DFT results

[r2SCAN meta-GGA] Y6Zn2Bi in Immm: colour CIELAB (L*) = 76, colour CIELAB (a*) = 2, colour CIELAB (b*) = 4, colour CIELAB (C*) = 5
[r2SCAN meta-GGA] TaFe4Ni in F-43m: log moment slope with log volume = 1.07, hydrostatic bulk modulus = 183 GPa
[r2SCAN meta-GGA] Ag3(PO4)2 in P1: largest spin moment within a sphere = 0.35 μB
[r2SCAN meta-GGA] Sc3Zr3FeBi2 in P-62m: site moments (Sc) = -0.17 μB, site moments (Zr) = -0.07 μB, site moments (Fe) = 2.47 μB
[r2SCAN meta-GGA] MgHgS2 in P3m1: electron mass (in the ab plane) = 0.15 m_e, electron mass (along c) = 0.20 m_e
[r2SCAN meta-GGA] TiW in Fd-3m: plasma frequency = 6.43 eV, rms Fermi velocity = 4.25 ×10⁵ m/s, resistivity times mean free path = 5.68 ×10⁻¹⁶ Ω m², spin polarisation of current = 19 %
[r2SCAN meta-GGA] La4Ni3Ge8 in Pmm2: plasma frequency = 3.66 eV, rms Fermi velocity = 5.06 ×10⁵ m/s, resistivity times mean free path = 19.7 ×10⁻¹⁶ Ω m², lowest plasma frequency = 1.71 eV, highest plasma frequency = 4.52 eV, resistivity times mean free path along best axis = 13.0 ×10⁻¹⁶ Ω m²
[r2SCAN meta-GGA] Ir11Zn6B6 in Pmmm: mean interband ε2 from 800 to 2500 nm = 28
[r2SCAN meta-GGA] Sr5La in Amm2: electrons per atom (filled shells, La 5d) = 2.6, band centre from the Fermi level (filled shells, La 5d) = -0.67 eV, electrons per atom (filled shells, La 4f) = 0.1, band centre from the Fermi level (filled shells, La 4f) = -0.53 eV
[r2SCAN+U+rVV10] Fe2OsCl8 in P1: electrons per atom (filled shells, Fe 3d) = 6.2, band centre from the valence band top (filled shells, Fe 3d) = -3.70 eV, electrons per atom (filled shells, Os 5d) = 6.1, band centre from the valence band top (filled shells, Os 5d) = -3.31 eV, electrons per atom (filled shells, Cl 3p) = 5.4, band centre from the valence band top (filled shells, Cl 3p) = -3.19 eV
[r2SCAN meta-GGA] Ti6AuSb2 in P-62m: mean Bader basin volume (Ti) = 12.9 Å³, mean Bader basin volume (Au) = 28.1 Å³, mean Bader basin volume (Sb) = 30.0 Å³
[r2SCAN meta-GGA] Na2NdBiS4 in P2/m (remark: 4f levels left out): computed band gap = 2.3 eV
[r2SCAN meta-GGA] AuSn4SeS2 in P2/m: elastic constant (C44) = 34.1 GPa, elastic constant (C55) = 31.0 GPa, elastic constant (C66) = 21.8 GPa, elastic constant (C15) = -13.3 GPa, elastic constant (C25) = 17.1 GPa, elastic constant (C35) = -0.7 GPa
[r2SCAN meta-GGA] La11Mn3C18 in R-3: gap slope with pressure = 1.8 meV/GPa, computed gap slope with log volume = -0.19 eV, computed least direct gap slope with log volume = -0.52 eV, hydrostatic bulk modulus = 106 GPa
[r2SCAN meta-GGA] Sc2Pd3Sn2 in R3m: resistivity times mean free path along worst axis = 16.7 ×10⁻¹⁶ Ω m²
[r2SCAN meta-GGA] ScPdSi in Pnma: nearest neighbours (Pd–Si) = 2.45 Å, nearest neighbours (Sc–Si) = 2.86 Å
[r2SCAN meta-GGA] Ti12In3Ge in Pmmm: nearest neighbours (Ti–Ti) = 2.52 Å, nearest neighbours (Ti–Ge) = 2.81 Å, nearest neighbours (Ti–In) = 2.90 Å
[r2SCAN meta-GGA] Sr2RhZn2 in C2/m: formation energy = -0.3 eV per atom
[r2SCAN meta-GGA] BaSrCaMgSi2O8 in P3m1: electron density of states mass = 0.44 m_e, effective density of conduction states at 300 K = 7.4e+18 per cm³, distance to the next conduction band = 0.36 eV, hole mass = 4.4 m_e, hole density of states mass = 9.4 m_e, effective density of valence states at 300 K = 7.2e+20 per cm³
[r2SCAN+rVV10] Ag3Te2Cl2 in C2/m: absorption of a small sphere in water (400 to 700 nm) = 7.3 μm²/μm³, absorption of a small sphere in water (700 to 1350 nm) = 11 μm²/μm³
[r2SCAN meta-GGA] Eu2Ni2Al3 in C2/m: formation energy = -0.5 eV per atom
[r2SCAN+U shifted to the HSE06 gap] BaMnUO6 in P312: onset of direct absorption at 1 per μm = 3.65 eV, computed onset above band gap = 0.08 eV, onset of direct absorption at 10 per μm = 4.44 eV, direct absorption at 589 nm = 0.00 per μm, efficiency of an ideal solar cell 0.5 μm thick by direct absorption = 0.7 %
[r2SCAN+rVV10 shifted to the HSE06 gap] PdS2O5 in Cmcm: refractive index at long wavelengths = 1.96, electronic permittivity = 3.84, refractive index at 589 nm = 2.02, birefringence at long wavelengths = 0.111, birefringence at 589 nm = 0.138, onset of direct absorption at 1 per μm = 3.94 eV
[HSE06 hybrid DFT] C5H5BrClN in Pca21: computed least direct gap = 4.06 eV, computed band gap with spin-orbit coupling = 4.06 eV